Simulation summary

Formula	Space group	Functional	CO adsorption energy (HSE06+D4) [eV]
(110)-oriented tetragonal SrAcCrO4 surface	I4mm	the study of adsorption in HSE06+D4 (starting from r²SCAN's structures)	-0.91